Crystal  Symmetry  Case  Method  Remark  Result
amorphous SiO2 with a methylated surface, used as a model of SiOCH, having 2.8 Si-CH3 and 1.4 OH per square nanometer  -  reaction O-H* + Ru(acac)3 → O-Ru(acac)2* + Hacac (Ru(acac)3 = tris(acetylacetonato)ruthenium) at a full inhibitor layer of (dimethylamino)trimethylsilane (bound by SiMe3(NMe2) + H* → SiC3H9* + C2H7N; 0.7 per nm²), 1.45 nm² supercell  HSE06-D3(BJ)//r2SCAN+rVV10  not checked against measurements; an unconfirmed saddle; crowded by its periodic images; one patch of a glass that a learned potential made; the slab may have a lower form  reaction barrier from the adsorbed state 1.86 eV
Mo  Im-3m, no. 229  migration of the P interstitial, P in 6-fold Mo coordination at the rate-determining saddle point for three-dimensional diffusion  DFT (r2SCAN)  -  Bader charge on P -0.89 e; Bader atomic volume of phosphorus 13.3 Å3
surface decomposition of SiClI* to SiCl* + I* on the Si termination of tetragonal-phase MoSi2(112)  -  -  rev-vdW-DF2  this method missed its lab check  barrier height from the adsorbed reactant to the transition state 0.06 eV
a-InGaZnO4 (cooling rate 3 K/ps)  -  O atom (bonded to 1 In and 2 Ga; 2.62 Å from the defect) at an O vacancy (charge +2; the missing O was bonded to 1 In and 2 Ga; nearest metals Ga at 2.2 Å, In at 2.5 Å, Ga at 2.7 Å, Ga at 3.2 Å and In at 3.7 Å)  LAK on r2SCAN geometries  such values missed their lab check; a learned potential made the glass; includes a lasting rearrangement of the glass  ¹⁷O NMR quadrupolar coupling parameter C_Q 4.97 MHz
β-Si3N4  P63/m, no. 176  C in an interstitial position, most stable geometry for each charge state  hybrid DFT (HSE06)  the supercell may bias an open shell's anisotropy; not checked against measurements  ΔE_form at ε_vol = -1.5% (hydrostatic), q = -1, E_F at VBM 111 meV; ΔE_form at ε_vol = +1.5% (hydrostatic), q = -1, E_F at VBM -114 meV; change in defect formation energy at -2% biaxial strain in the (001) plane for charge state -1, with the Fermi level at the VBM 58 meV; change in defect formation energy at +2% biaxial strain in the (001) plane for charge state -1, with the Fermi level at the VBM -82 meV; change in defect formation energy at -1% strain under uniaxial stress along [100] for charge state -1, most favorable orientation, Fermi level at the VBM -28 meV; change in defect formation energy at +1% strain under uniaxial stress along [100] for charge state -1, most favorable orientation, Fermi level at the VBM -44 meV
amorphous indium gallium oxide with an atomic In:Ga ratio of 1:5  -  H atom (neighbours Ga at 1.53 Å (which has 3 O); nearest O at 2.23 and 2.44 Å) at an O vacancy holding one H (charge +1; as H on metal; the missing O was bonded to 3 Ga; nearest metals Ga at 2.0 Å, Ga at 2.2 Å, Ga at 2.7 Å, Ga at 3.0 Å and Ga at 3.3 Å)  DFT (r2SCAN)  such values missed their lab check, which had only other elements; a learned potential made the glass; includes a lasting rearrangement of the glass  ²H NMR quadrupolar coupling parameter C_Q 0.077 MHz; asymmetry parameter of the nuclear quadrupole interaction 0.17
hydroxylated α-Al2O3 (0001) facet with bridge-bonded OH at a surface concentration of 15.3/nm²  -  F atom (bonded to W) of intact adsorbed WF6, adsorbate coverage of 0.73 per nm²  r2SCAN ΔSCF on r2SCAN+rVV10 geometries  not checked against measurements; a bond of the surface opens  initial-state part of BE(F 1s) − BE(1s of W-bonded F in WF6 gas) -2.10 eV
wurtzite GaN with Mg on 25% of the cation sites and Ta on 12.5% of the cation sites  -  stress-free, one quasi-random Ga30Mg12Ta6N48 cell  HSE06 on r2SCAN+rVV10 geometries  this method missed its lab check  computed band-gap energy (counting any defect levels) 2.80 eV
hydroxyl-terminated monoclinic HfO2(-111) with 2.3 terminal and 2.3 bridged OH per nm²  -  band of the antisymmetric Hf-O stretch of O bonded to three Hf (mixed with the antisymmetric Hf-O stretch of O bonded to two Hf; one mode per cell) at the reacting site after the step O-H* + O-HfCl3* → (O)2HfCl2* + HCl (earlier: HfCl4 binds at O-H and loses Cl as HCl), cell area 1.3 nm²  DFT (PBEsol)  the product may have lower forms  average length of the bonds undergoing the stretching vibration 1.951 Å
cyclo-C(CH2CH3)CH2CH2CH2CHCH adsorbed on Ru(10-11)  -  -  r2SCAN+rVV10//rev-vdW-DF2  the same calculation in rev-vdW-DF2 missed its lab check  formation energy w.r.t. CH4(g) + H2(g) 5.18 eV
strained Si(001)-2x1:H (−1.5% in-plane, negative for compression)  -  reaction GeH4(g) + H* → GeH3* + H2(g) (exchange with a surface group; the molecule's Ge atom gives one of its own H atoms to the leaving group, and takes the surface's) at a surface Si atom, 2.29 nm² surface cell  RPBE//r2SCAN+rVV10  not checked against measurements; a lower path may exist  energy barrier measured from the adsorbed state 1.98 eV; ΔE‡ measured from the infinitely separated reactants 2.16 eV; reverse barrier from the adsorbed products 2.25 eV; energetic span δE, max(E_j − E_i) with state j after state i, desorption included 2.16 eV
non-crystalline Ga2O3  -  O atom (bonded to 3 Ga at 1.80 to 1.88 Å), pristine, quenched model 1  LAK on r2SCAN geometries  such values missed their lab check; a learned potential made the glass  ¹⁷O NMR quadrupolar coupling parameter C_Q 4.94 MHz
the aqueous reaction H2O + SiCl2(OH)2 → HCl + SiCl(OH)3  -  undissociated molecules at 1 mol/L in pure water, no explicit solvent  ωB97M-V/C-PCM//B3LYP-D4  checked against only a few measurements  reaction Gibbs energy Δ_rG at 25 °C -23.8 kJ mol⁻¹
reaction of HCl with Ga(OH)2(H2O)–PH2 (model compound for GaP) that cleaves the Ga–P linkage in aqueous solution  -  explicit solvation by 3 extra waters, 1 molar etchant in preassociated form, bond from metal to entering group formed first  r2SCAN-D4/SMD//B3LYP-D4  this method missed its lab check; includes the metal's uptake of water; the metal may hold too few waters  ΔG(separated reactants → reactant complex) at 25 °C -29.5 kJ mol⁻¹; relative free energy ΔG of IM1 at 25 °C (bond still intact, new ligand other than water at the metal centre, separated reactants taken as zero) -54.9 kJ mol⁻¹; Gibbs free energy of TS2 (3 H transfers) relative to the separated reactants at 25 °C 1.0 kJ mol⁻¹; G(INT2) − G(separated reactants) at 25 °C (bond intact, new non-aqua ligand on the metal) -34.7 kJ mol⁻¹; relative Gibbs energy of the post-reaction complex (25 °C, separated reactants as zero) -45.3 kJ mol⁻¹
gaseous ScCl3(NCMe)  -  name: (acetonitrile)trichloroscandium  ωB97X-D3(BJ)  -  Sc Hirshfeld charge 0.51 e; Hirshfeld (stockholder) charge of each Cl atom -0.27 e; Hirshfeld charge on the acetonitrile ligand 0.30 e
TiSi2  Fddd, no. 70  freestanding 0.43 nm (001) film, 2-atomic-layer slab, current in the [1-10] direction at 300 K, axes chosen so that a < b < c  PBEsol on rescaled r2SCAN geometries  not checked against measurements  ballistic conductance divided by width (G_b/W) 4.77 G₀/nm; G_ballistic/A 0.870 ×10¹⁵ S/m²; bulk-normalized ballistic conductance per area 1.39; conductivity normalised by its bulk value at the same constant τ 0.944
prereaction complex for the ligand exchange Ir(CH2CHCH2)(CO)3(g) + AlH3(g) → IrH(CO)3(g) + AlH2(CH2CHCH2)(g)  -  calculated as a singlet  PBE0-D3(BJ)//ωB97X-D3(BJ)  not checked against measurements  enthalpy change from the free reactants at 298 K -65.7 kJ mol⁻¹
zinc-blende Si0.5Ge0.5  F-43m, no. 216  vacancy–Ga complex (V(Si)–Ga(Si)), alloy with ordered site occupancy, spin-only moment 0 μ_B at charge state -1, 1 μ_B at charge state -2  DD-r2SCAN  the same atoms are lower as another defect; the spin is unsure; the pair isn't bound at some charges  mass-weighted lattice relaxation ΔQ between the -1 and -2 charge states 2.11 amu^½ Å; maximum atomic displacement between charge states -1 and -2 0.11 Å
Cu2O(100) with a bridging OH density of 5.6 nm⁻², as a model of the native oxide on Cu  -  reaction Ru(PhEt)(Et-chd) → C16H21Ru* + H* (by C-H scission; Ru(PhEt)(Et-chd) = (1-ethyl-1,4-cyclohexadiene)(ethylbenzene)ruthenium), 1.43 nm² periodic slab, gas held at 10 Pa  transition-state theory on rev-vdW-DF2//r2SCAN+rVV10  this method missed its lab check on sticking probabilities; a lower path may exist; crowded by its periodic images; with estimated vibrations  log10(k/s⁻¹) from the adsorbed state at 250 °C -1.9
amorphous Si40O40N18C10H14 cell representing SiOCN with 11 at.% H  -  reaction Si-C + HF → Si-F + H-C of one molecule with one Si-C bond, at one 1.84 Å bond picked for a low transition state, with the attacked Si bonded to 2 O, 1 N and 1 C, and the leaving C to 4 Si at angles of 96°, 103° and 119° to the bond, at the transition state  r2SCAN+rVV10  the glass is a bond-switching model; other bonds change too; the highest of 2 saddles; the H passes by way of another atom; a higher saddle may lie on the way  QTAIM charge of the attacked Si center 3.20 e; atoms-in-molecules (AIM) net charge of the leaving carbon -2.73 e; Bader effective charge of the F atom originating from the molecule -0.85 e; AIM charge on the hydrogen atom being transferred 0.66 e
gas-phase reaction Mo(MeCp)(CO)2(NO) + NH3 → Mo(NH2)(CO)2(NO) + MeCpH  -  -  PBE0-D3(BJ)  -  magnitude of the imaginary frequency at the transition state 442 cm^-1; r‡(N···H), breaking 1.616 Å; r‡(Mo···C), breaking 3.174 Å; d(C-H) of the forming bond in the transition state 1.195 Å; d(Mo-N) of the forming bond in the transition state 2.153 Å
decomposition of surface-bound SiH3Cl to SiH3* and Cl* on Ru/Si-terminated CsCl-type RuSi (110)  -  -  harmonic transition-state theory on r2SCAN+rVV10//rev-vdW-DF2  the same calculation in rev-vdW-DF2 missed its lab check on barriers; the saddle has no imaginary mode on a rigid slab; it probably has a faster way to split  log10 of the forward rate constant in s⁻¹ at 200 °C 3.9; log10 of the forward rate constant in s⁻¹ at 300 °C 5.5; log10 of the forward rate constant in s⁻¹ at 400 °C 6.6; base-10 logarithm of the per-site reverse rate constant in s⁻¹ at 300 °C and unit coverages 8.9; log10 of the reaction probability per incident gas molecule at 300 °C 0.0
Y vacancy on the Si/Y-terminated (001) surface of CrB-type YSi  -  bulk-truncated surface  RPBE  the same calculation in r2SCAN missed its lab check on pure metals' adatoms; this ideal face wouldn't be stable in equilibrium  hopping barrier along [100] 1.67 eV; diffusion activation energy Q = E_f + E_m along [100], stoichiometric crystal at 300 °C 2.61 eV
ZrO2 in the tetragonal P42/nmc structure with Ni replacing 6.25% of the cations, charge-balanced by vacancies on 3.12% of the O sites  -  relaxed lattice parameters and positions (zero stress), one Zr30Ni2O62 SQS, no configurational averaging  hybrid DFT (HSE06)  the same calculation in r2SCAN+rVV10 missed its lab check; the tetragonal cell is distorted, and is tetragonal only on average  ⟨ε^S⟩, static relative permittivity 33.4; smallest principal value of ε_r^S (static) 20.1; intermediate principal component of the static permittivity tensor (clamped) 34.9; greatest principal value of the static relative permittivity tensor at zero strain change 45.1